DFT results

ωB97M-V with measured sublimation enthalpies and rev-vdW-DF2's formation energy of the solid gives the balanced reaction 5 Ti(CH₃)Cl₃ + 24 SiH₂Cl₂ → Ti₅Si₃ + 21 SiHCl₃ + 11 H₂ + 5 CH₄ (solid Ti₅Si₃, all other species gaseous) (remark: this method missed its lab check) a reaction enthalpy at 298 K of -9.12 eV.
ωB97M-V with measured sublimation enthalpies predicts that the reaction Ir(EtCp)(chd)(g) + 7 NH3(g) → Ir(s) + C6H6(g) + 7 HCN(g) + 25/2 H2(g) (chd: 1,3-cyclohexadiene) (remark: this method missed its lab check) has a reaction enthalpy at 298 K of 12.69 eV.